DFT results

Ba2AuP (Fm-3m) (temperature: 600, bands: hse06, carriers: holes, doping: 19) was studied in AMSET without the carriers' screening of phonons (r²SCAN's bands fitted to HSE06's, with spin-orbit coupling), where its thermoelectric power from AMSET for 10¹⁹ holes/cm³ at 600 K equals 455 μV K⁻¹, its maximum p-type power factor at 600 K from AMSET equals 79.8 μW/(cm K²), its doping-optimised p-type AMSET power factor along the most favourable axis at 600 K equals 79.8 μW/(cm K²), its best-to-worst-axis S²σ ratio at 600 K from AMSET, at the hole concentration that maximises the best-axis S²σ equals 1.0 and its peak p-type ZT at 600 K with an assumed lattice thermal conductivity equals 1.37.
In5As3S3 (Pmm2) was studied in AMSET without the carriers' screening of phonons (r²SCAN's bands fitted to HSE06's, with spin-orbit coupling), where its thermoelectric power from AMSET for 10¹⁹ holes/cm³ at 600 K equals 308 μV K⁻¹ and its 1/τ_POP (holes, pure crystal, 600 K) equals 138.5 per ps.
Mg3BiN (Pm-3m) (temperature: 600, bands: hse06, carriers: holes, doping: 19) was studied in AMSET without the carriers' screening of phonons (r²SCAN's bands fitted to HSE06's, with spin-orbit coupling), where its thermoelectric power from AMSET for 10¹⁹ holes/cm³ at 600 K equals 268 μV K⁻¹, its maximum p-type power factor at 600 K from AMSET equals 11.6 μW/(cm K²), its doping-optimised p-type AMSET power factor along the most favourable axis at 600 K equals 11.6 μW/(cm K²), its best-to-worst-axis S²σ ratio at 600 K from AMSET, at the hole concentration that maximises the best-axis S²σ equals 1.0 and its peak p-type ZT at 600 K with an assumed lattice thermal conductivity equals 0.50.
stannite Cu2ZnSiTe4 (I-42m) (temperature: 600, bands: hse06, carriers: holes, doping: 19) was studied in AMSET without the carriers' screening of phonons (r²SCAN's bands fitted to HSE06's, with spin-orbit coupling), where its thermoelectric power from AMSET for 10¹⁹ holes/cm³ at 600 K equals 346 μV K⁻¹, its maximum p-type power factor at 600 K from AMSET equals 30.7 μW/(cm K²), its doping-optimised p-type AMSET power factor along the most favourable axis at 600 K equals 31.0 μW/(cm K²), its best-to-worst-axis S²σ ratio at 600 K from AMSET, at the hole concentration that maximises the best-axis S²σ equals 1.0 and its peak p-type ZT at 600 K with an assumed lattice thermal conductivity equals 1.04.
RbRh5S8 (C2/m) (temperature: 600, bands: hse06, carriers: holes, doping: 19) was studied in AMSET without the carriers' screening of phonons (r²SCAN's bands fitted to HSE06's, with spin-orbit coupling), where its thermoelectric power from AMSET for 10¹⁹ holes/cm³ at 600 K equals 490 μV K⁻¹, its maximum p-type power factor at 600 K from AMSET equals 13.3 μW/(cm K²), its doping-optimised p-type AMSET power factor along the most favourable axis at 600 K equals 24.2 μW/(cm K²), its best-to-worst-axis S²σ ratio at 600 K from AMSET, at the hole concentration that maximises the best-axis S²σ equals 6.7 and its peak p-type ZT at 600 K with an assumed lattice thermal conductivity equals 0.61.
YBiTe3 (R-3m) (temperature: 600, bands: hse06, carriers: holes, doping: 19) was studied in AMSET without the carriers' screening of phonons (r²SCAN's bands fitted to HSE06's, without spin-orbit coupling), where its thermoelectric power from AMSET for 10¹⁹ holes/cm³ at 600 K equals 537 μV K⁻¹, its maximum p-type power factor at 600 K from AMSET equals 13.0 μW/(cm K²), its doping-optimised p-type AMSET power factor along the most favourable axis at 600 K equals 18.5 μW/(cm K²), its best-to-worst-axis S²σ ratio at 600 K from AMSET, at the hole concentration that maximises the best-axis S²σ equals 8.4 and its peak p-type ZT at 600 K with an assumed lattice thermal conductivity equals 0.60.
Within AMSET without the carriers' screening of phonons (r²SCAN's bands fitted to HSE06's, with spin-orbit coupling), Cd2AuGaTe4 (I-4) (temperature: 600, bands: hse06, carriers: holes, doping: 19) is found to have a thermoelectric power from AMSET for 10¹⁹ holes/cm³ at 600 K of 355 μV K⁻¹, a maximum p-type power factor at 600 K from AMSET of 15.1 μW/(cm K²), a doping-optimised p-type AMSET power factor along the most favourable axis at 600 K of 15.3 μW/(cm K²), a best-to-worst-axis S²σ ratio at 600 K from AMSET, at the hole concentration that maximises the best-axis S²σ of 1.0 and a peak p-type ZT at 600 K with an assumed lattice thermal conductivity of 0.60.
CuP2 (P21/c) (temperature: 600, bands: hse06, carriers: holes, doping: 19) was studied in AMSET without the carriers' screening of phonons (r²SCAN's bands fitted to HSE06's, with spin-orbit coupling), where its thermoelectric power from AMSET for 10¹⁹ holes/cm³ at 600 K equals 471 μV K⁻¹, its maximum p-type power factor at 600 K from AMSET equals 129.7 μW/(cm K²), its doping-optimised p-type AMSET power factor along the most favourable axis at 600 K equals 161.6 μW/(cm K²), its best-to-worst-axis S²σ ratio at 600 K from AMSET, at the hole concentration that maximises the best-axis S²σ equals 1.9 and its peak p-type ZT at 600 K with an assumed lattice thermal conductivity equals 3.17.
AgCuHgSiTe4 (I-4) (temperature: 600, bands: hse06, carriers: holes, doping: 19) was studied in AMSET without the carriers' screening of phonons (r²SCAN's bands fitted to HSE06's, with spin-orbit coupling), where its thermoelectric power from AMSET for 10¹⁹ holes/cm³ at 600 K equals 354 μV K⁻¹, its maximum p-type power factor at 600 K from AMSET equals 16.8 μW/(cm K²), its doping-optimised p-type AMSET power factor along the most favourable axis at 600 K equals 17.1 μW/(cm K²), its best-to-worst-axis S²σ ratio at 600 K from AMSET, at the hole concentration that maximises the best-axis S²σ equals 1.1 and its peak p-type ZT at 600 K with an assumed lattice thermal conductivity equals 0.64.
Within AMSET without the carriers' screening of phonons (r²SCAN's bands fitted to HSE06's, with spin-orbit coupling), PbCu2O2 (C2/c) (temperature: 600, bands: hse06, carriers: holes, doping: 19) is found to have a thermoelectric power from AMSET for 10¹⁹ holes/cm³ at 600 K of 586 μV K⁻¹, a maximum p-type power factor at 600 K from AMSET of 5.9 μW/(cm K²), a doping-optimised p-type AMSET power factor along the most favourable axis at 600 K of 9.2 μW/(cm K²), a best-to-worst-axis S²σ ratio at 600 K from AMSET, at the hole concentration that maximises the best-axis S²σ of 2.5 and a peak p-type ZT at 600 K with an assumed lattice thermal conductivity of 0.32.
Within AMSET without the carriers' screening of phonons (r²SCAN's bands fitted to HSE06's, with spin-orbit coupling), BaNiO2 (Cmcm) (temperature: 600, bands: hse06, carriers: holes, doping: 19) is found to have a thermoelectric power from AMSET for 10¹⁹ holes/cm³ at 600 K of 531 μV K⁻¹, a maximum p-type power factor at 600 K from AMSET of 2.9 μW/(cm K²), a doping-optimised p-type AMSET power factor along the most favourable axis at 600 K of 8.8 μW/(cm K²), a best-to-worst-axis S²σ ratio at 600 K from AMSET, at the hole concentration that maximises the best-axis S²σ of 722.3 and a peak p-type ZT at 600 K with an assumed lattice thermal conductivity of 0.16.
Within AMSET without the carriers' screening of phonons (r²SCAN's bands fitted to HSE06's, with spin-orbit coupling), Ba3CeTe7 (Imm2) (temperature: 600, bands: hse06, carriers: holes, doping: 19) is found to have a thermoelectric power from AMSET for 10¹⁹ holes/cm³ at 600 K of 523 μV K⁻¹, a maximum p-type power factor at 600 K from AMSET of 3.1 μW/(cm K²), a doping-optimised p-type AMSET power factor along the most favourable axis at 600 K of 4.1 μW/(cm K²), a best-to-worst-axis S²σ ratio at 600 K from AMSET, at the hole concentration that maximises the best-axis S²σ of 1.6 and a peak p-type ZT at 600 K with an assumed lattice thermal conductivity of 0.18.
Within AMSET without the carriers' screening of phonons (r²SCAN's bands fitted to HSE06's, with spin-orbit coupling), TlLaSe2 (R-3m) (temperature: 600, bands: hse06, carriers: holes, doping: 19) is found to have a thermoelectric power from AMSET for 10¹⁹ holes/cm³ at 600 K of 247 μV K⁻¹, a maximum p-type power factor at 600 K from AMSET of 2.4 μW/(cm K²), a doping-optimised p-type AMSET power factor along the most favourable axis at 600 K of 3.1 μW/(cm K²), a best-to-worst-axis S²σ ratio at 600 K from AMSET, at the hole concentration that maximises the best-axis S²σ of 1.5 and a peak p-type ZT at 600 K with an assumed lattice thermal conductivity of 0.13.
BiGeTe3 (R-3) (temperature: 600, bands: hse06, carriers: holes, doping: 19) was studied in AMSET without the carriers' screening of phonons (r²SCAN's bands fitted to HSE06's, with spin-orbit coupling), where its thermoelectric power from AMSET for 10¹⁹ holes/cm³ at 600 K equals 434 μV K⁻¹, its maximum p-type power factor at 600 K from AMSET equals 15.4 μW/(cm K²), its doping-optimised p-type AMSET power factor along the most favourable axis at 600 K equals 17.4 μW/(cm K²), its best-to-worst-axis S²σ ratio at 600 K from AMSET, at the hole concentration that maximises the best-axis S²σ equals 1.5 and its peak p-type ZT at 600 K with an assumed lattice thermal conductivity equals 0.66.
Within AMSET without the carriers' screening of phonons (r²SCAN's bands fitted to HSE06's, with spin-orbit coupling), AgThNTe (P4/nmm) (temperature: 600, bands: hse06, carriers: holes, doping: 19) is found to have a thermoelectric power from AMSET for 10¹⁹ holes/cm³ at 600 K of 240 μV K⁻¹, a maximum p-type power factor at 600 K from AMSET of 4.7 μW/(cm K²), a doping-optimised p-type AMSET power factor along the most favourable axis at 600 K of 5.7 μW/(cm K²), a best-to-worst-axis S²σ ratio at 600 K from AMSET, at the hole concentration that maximises the best-axis S²σ of 2.1 and a peak p-type ZT at 600 K with an assumed lattice thermal conductivity of 0.19.
Within AMSET without the carriers' screening of phonons (r²SCAN's bands fitted to HSE06's, with spin-orbit coupling), Ga2Te3 (Cc) (temperature: 600, bands: hse06, carriers: holes, doping: 19) is found to have a thermoelectric power from AMSET for 10¹⁹ holes/cm³ at 600 K of 298 μV K⁻¹, a doping-optimised p-type AMSET power factor along the most favourable axis at 600 K of 13.2 μW/(cm K²) and a best-to-worst-axis S²σ ratio at 600 K from AMSET, at the hole concentration that maximises the best-axis S²σ of 3.6.
Within AMSET without the carriers' screening of phonons (r²SCAN's bands fitted to HSE06's, with spin-orbit coupling), CdZnSb2 (Pca21) (temperature: 600, bands: hse06, carriers: holes, doping: 19) is found to have a thermoelectric power from AMSET for 10¹⁹ holes/cm³ at 600 K of 246 μV K⁻¹, a maximum p-type power factor at 600 K from AMSET of 15.0 μW/(cm K²), a doping-optimised p-type AMSET power factor along the most favourable axis at 600 K of 21.9 μW/(cm K²), a best-to-worst-axis S²σ ratio at 600 K from AMSET, at the hole concentration that maximises the best-axis S²σ of 2.3 and a peak p-type ZT at 600 K with an assumed lattice thermal conductivity of 0.57.
Within AMSET without the carriers' screening of phonons (r²SCAN's bands fitted to HSE06's, with spin-orbit coupling), Pb2SeS (R-3m) (temperature: 600, bands: hse06, carriers: holes, doping: 19) is found to have a thermoelectric power from AMSET for 10¹⁹ holes/cm³ at 600 K of 209 μV K⁻¹, a maximum p-type power factor at 600 K from AMSET of 11.0 μW/(cm K²), a doping-optimised p-type AMSET power factor along the most favourable axis at 600 K of 11.1 μW/(cm K²), a best-to-worst-axis S²σ ratio at 600 K from AMSET, at the hole concentration that maximises the best-axis S²σ of 1.0 and a peak p-type ZT at 600 K with an assumed lattice thermal conductivity of 0.44.
HgAsP (P41212) (temperature: 600, bands: hse06, carriers: holes, doping: 19) was studied in AMSET without the carriers' screening of phonons (r²SCAN's bands fitted to HSE06's, with spin-orbit coupling), where its thermoelectric power from AMSET for 10¹⁹ holes/cm³ at 600 K equals 384 μV K⁻¹, its maximum p-type power factor at 600 K from AMSET equals 19.8 μW/(cm K²), its doping-optimised p-type AMSET power factor along the most favourable axis at 600 K equals 29.2 μW/(cm K²), its best-to-worst-axis S²σ ratio at 600 K from AMSET, at the hole concentration that maximises the best-axis S²σ equals 2.0 and its peak p-type ZT at 600 K with an assumed lattice thermal conductivity equals 0.88.
Sn5TeS4 (Cmc21) (temperature: 600, bands: hse06, carriers: holes, doping: 19) was studied in AMSET without the carriers' screening of phonons (r²SCAN's bands fitted to HSE06's, with spin-orbit coupling), where its thermoelectric power from AMSET for 10¹⁹ holes/cm³ at 600 K equals 327 μV K⁻¹, its maximum p-type power factor at 600 K from AMSET equals 11.7 μW/(cm K²), its doping-optimised p-type AMSET power factor along the most favourable axis at 600 K equals 13.6 μW/(cm K²), its best-to-worst-axis S²σ ratio at 600 K from AMSET, at the hole concentration that maximises the best-axis S²σ equals 1.4 and its peak p-type ZT at 600 K with an assumed lattice thermal conductivity equals 0.51.
Within AMSET without the carriers' screening of phonons (r²SCAN's bands fitted to HSE06's, with spin-orbit coupling), Cd2NiO4 (P4122) (temperature: 600, bands: hse06, carriers: holes, doping: 19) is found to have a thermoelectric power from AMSET for 10¹⁹ holes/cm³ at 600 K of 670 μV K⁻¹, a maximum p-type power factor at 600 K from AMSET of 7.5 μW/(cm K²), a doping-optimised p-type AMSET power factor along the most favourable axis at 600 K of 10.0 μW/(cm K²), a best-to-worst-axis S²σ ratio at 600 K from AMSET, at the hole concentration that maximises the best-axis S²σ of 1.6 and a peak p-type ZT at 600 K with an assumed lattice thermal conductivity of 0.41.
Sc2Te3 (Fddd) (temperature: 600, bands: hse06, carriers: holes, doping: 19) was studied in AMSET without the carriers' screening of phonons (r²SCAN's bands fitted to HSE06's, with spin-orbit coupling), where its thermoelectric power from AMSET for 10¹⁹ holes/cm³ at 600 K equals 264 μV K⁻¹, its maximum p-type power factor at 600 K from AMSET equals 10.6 μW/(cm K²), its doping-optimised p-type AMSET power factor along the most favourable axis at 600 K equals 10.7 μW/(cm K²), its best-to-worst-axis S²σ ratio at 600 K from AMSET, at the hole concentration that maximises the best-axis S²σ equals 1.0 and its peak p-type ZT at 600 K with an assumed lattice thermal conductivity equals 0.44.
InS (Pnnm) (temperature: 600, bands: hse06, carriers: holes, doping: 19) was studied in AMSET without the carriers' screening of phonons (r²SCAN's bands fitted to HSE06's, with spin-orbit coupling), where its thermoelectric power from AMSET for 10¹⁹ holes/cm³ at 600 K equals 371 μV K⁻¹, its maximum p-type power factor at 600 K from AMSET equals 6.2 μW/(cm K²), its doping-optimised p-type AMSET power factor along the most favourable axis at 600 K equals 8.2 μW/(cm K²), its best-to-worst-axis S²σ ratio at 600 K from AMSET, at the hole concentration that maximises the best-axis S²σ equals 2.5 and its peak p-type ZT at 600 K with an assumed lattice thermal conductivity equals 0.32.
Within AMSET without the carriers' screening of phonons (r²SCAN's bands fitted to HSE06's, with spin-orbit coupling), Cu2WO4 (P-1) is found to have a thermoelectric power from AMSET for 10¹⁹ holes/cm³ at 600 K of 563 μV K⁻¹ and a 1/τ_POP (holes, pure crystal, 600 K) of 664.2 per ps.